[r2SCAN meta-GGA] beta-Ga2O3 (C2/m), Re on Ga's site, charge +4, on the Ga site with 4 O at 1.84 to 1.87 Å (remark: such values missed their lab check): initial-state O 1s binding-energy shift from the perfect crystal (mean over 2 atoms 3.4 Å from the defect's centre) = 1.29 eV